Simulation summary

| compound | space group | case | theory | remark | result |
|---|---|---|---|---|---|
| TaAs | P63/mmc, hexagonal | (10-10) surface, 14.4 Å thick | PBEsol | - | calculated band gap 0.0 eV |
| NaTl2MnCl6 | I4/m, tetragonal | Sr at the Na position, on 1 of 5 sublattice sites | PBEsol | - | calculated maximum gap around the Fermi energy 0.715 eV; calculated energy gap between occupied and unoccupied states 0.000 eV |
| GePbC | P-3m1, trigonal | (11-20) surface, 7.7 Å thick | LDA | - | electron work function 4.6 eV |
| CdGaAsS | R3m | - | LDA | - | mh* (harmonic average over directions) 0.063 m0 |
| NbCoTe2 | P3m1, trigonal | - | DD-r2SCANH | - | calculated maximum gap around the Fermi energy 0.771 eV; calculated energy gap between occupied and unoccupied states 0.771 eV |
| PdF4 | Cmce, orthorhombic | two-dimensional crystal, 3 layers thick | PBEsol+DMFT | - | largest long-lived d-shell local moment in the paramagnetic state 0.054 μB; largest unscreened (instantaneous) d-shell local moment 1.031 μB |
| AlB2-type MgB2 | P6/mmm | - | r2SCAN+rVV10 | - | electronic density of states near the Fermi level (within about 0.4 eV) 0.213 states/eV per atom |
| Pt5Se8Te2 | P-3m1, trigonal | neutral Se-on-Pt antisite defect (site 2 of 3), supercell of 45 atoms | rVV10 | - | electronic density of states near the Fermi level (within about 0.4 eV) 0.333 states/eV per atom |
| Cu5Sb | - | (010)-oriented film, ~8 Å thick | HISS | doubtful | electronic density of states near the Fermi level (within about 0.2 eV) 0.148 states/eV per atom |
| Ni3Cu2Ga | Cmmm, orthorhombic | - | MACE-MPA-0 (machine-learned potential) | - | bulk modulus B 160 GPa |
| MnPd3PtZn3 | Pmmm, orthorhombic | - | PET-OMat-S (machine-learned potential) | - | bulk modulus B 143 GPa |
| luzonite (Cu3AsS4) | - | Ge at the As position, on 1 of 4 sublattice sites | LDA | - | electronic density of states near the Fermi level (within about 0.4 eV) 0.311 states/eV per atom |